Simulation summary

compound & space group & case & method & remark & result \\
\hline
LiIrAl2 & Fm-3m & - & DFT-r2SCAN & not checked against measurements & open Fermi surface sheets as a percentage of total Fermi surface area 87 %; contribution of closed hole sheets to the total Fermi surface area 13 % \\
initially bare Si(100), with buckled dimers (p(2×2)), then modified (added F: 13.5 per nm²) & - & recoil ejection of SiF3 from the surface, kick along the outward normal to the group SiF3 as a whole, which has 1 Si-Si bond to the surface and whose Si lies 1.24 Å below the highest atom, 1.18 nm² cell at 0 K & DFT-r2SCAN & Bader's method divides the host's own bonds unreliably & Bader charge on the kicked Si atom before the kick 2.19 e; average net atomic charge (Bader) per Si atom bonded to it before the recoil is applied 0.26 e \\
amorphous In-Ga-Zn-O (In:Ga:Zn = 5:1:6) & - & H atom (neighbours Ga at 1.57 Å (which has 3 O), Zn at 1.72 Å (3 O); nearest O at 2.48 and 2.59 Å) at an O vacancy holding one H (charge -1; as H on metal; the missing O was bonded to 1 In, 1 Ga and 1 Zn; nearest metals In at 1.7 Å, In at 2.0 Å, In at 2.3 Å, Zn at 2.3 Å and Zn at 3.7 Å) & LAK on r2SCAN geometries & such values missed their lab check, which had only other elements; a learned potential made the glass; the structure isn't a minimum in HSE06; metals trap two of the electrons, and in HSE06 such forms are almost never as stable as charge +1 & ²H QCC (C_Q) 0.098 MHz; quadrupolar asymmetry parameter ηQ 0.15 \\
wurtzite AlN with La on 16.7% of the cation sites, with the dopants confined to every second basal plane & - & stress-free, Al40La8N48 cell & DFT (LDA) & not checked against measurements & a lattice parameter 3.221 angstrom; unit-cell parameter c 5.182 angstrom \\
ordered In₀.₁₂₅Al₀.₈₇₅N & #8 & Zn_In center, ordered alloy & DFT-HSE06 & - & Zn–N nearest-neighbour bond length for charge +1 1.91 angstrom; distance of the Zn atom from the lattice site, charge +1 0.11 angstrom; Zn–N nearest-neighbour bond length for charge 0 1.96 angstrom; distance of the Zn atom from the lattice site, charge 0 0.09 angstrom; Zn–N nearest-neighbour bond length for charge -1 2.00 angstrom; distance of the Zn atom from the lattice site, charge -1 0.01 angstrom \\
acetylacetone (enol) adsorbed on bare bixbyite Y2O3(111) & - & coverage 0.52 per nm², reacted: split into C5H7O2 (on Y) and H (on O), 1 O-H bond opened & ωB97M-V//r2SCAN+rVV10 & other products may be lower & energy of reactive adsorption from the gas phase, negative for exothermic adsorption -3.68 eV \\
gaseous Pd(O2CH)2 & - & name: bis(formato)palladium & ωB97M-V without VV10//ωB97X-D3(BJ) & not checked against measurements & mean static electronic polarisability 9.82 Å³ \\
amorphous In-Ga-Zn-O (In:Ga:Zn = 1:4:1) & - & Ga atom (bonded to 4 O; 3.26 Å from the defect) at interstitial H (charge -1; as H on metal; nearest metals In at 1.9 Å, In at 2.0 Å, Zn at 2.8 Å, In at 2.9 Å and Ga at 3.2 Å) & DFT-r2SCAN & not checked against measurements; a learned potential made the glass; usually not the lowest form at this charge; without the cell's charged background, about 0.2 eV higher per unit of positive charge; with the core hole its sign may differ & Ga 1s BE shift (initial state only) vs. mean Ga BE of the defect-free film -0.47 eV; defect-induced initial-state shift in the Ga 1s binding energy of the same atom -0.17 eV \\
gas-phase dissociative ionization e⁻ + W(NtBu)(NMe2) → W(NtBu) + NMe2⁺ + 2 e⁻ & - & - & ωB97M-V//ωB97X-D3(BJ) & not checked against measurements; a ground state's spin is unsure; the ion is taken intact, though it has a lower isomer & thermodynamic threshold energy at 0 K 12.17 eV \\
zinc blende Si₀.₅Ge₀.₅ & - & V_Ge–V_Si center, an ordered alloy, charge -2, spin 1, about Cs symmetry, nucleus: Si with 4 Ge at 2.40 to 2.42 Å, 8.06 Å from the atom with the most spin, mean of 2 alike & DFT-HSE06 & the isotropic part lacks core polarization & weakest principal silicon-29 hyperfine coupling -5.24 MHz; middle principal silicon-29 HFC value by magnitude -5.33 MHz; ²⁹Si principal hyperfine coupling constant of largest magnitude -8.47 MHz \\
pseudomorphic Ni on V(100) & - & 1 monolayer & r2SCAN+rVV10 & the slab's magnetism may be an artefact & vacuum level relative to the Fermi level 4.72 eV; min. distance, first deposited layer to substrate vanadium atoms 2.44 angstrom; first-layer Bader charge per atom -0.68 e; absolute value of the Hirshfeld-projected spin moment per atom, top layer 0.09 Bohr magnetons; first moment of the top layer's d-projected DOS relative to EF -1.72 eV \\
amorphous In-Ga-Zn oxide (In:Ga:Zn = 2:1:3) & - & Ga atom (bonded to 4 O; to 5 O without the defect; 2.27 Å from the defect) at an O vacancy (charge +2; the missing O was bonded to 2 In, 1 Ga and 1 Zn; nearest metals In at 2.2 Å, Ga at 2.3 Å, In at 2.3 Å, Zn at 2.9 Å and Zn at 3.4 Å) & DFT-r2SCAN & such values missed their lab check; a learned potential made the glass; includes a lasting rearrangement of the glass; the sign means little, as η is near 1 & ⁷¹Ga quadrupole coupling constant (C_Q) -12.0 MHz; quadrupolar asymmetry parameter ηQ 0.97 \\